Simulation summary

compound  space group  method  atomic volume [Å³ per atom]
Zn5Tl2S8  I-4m2  GGA-PBEsol  21.5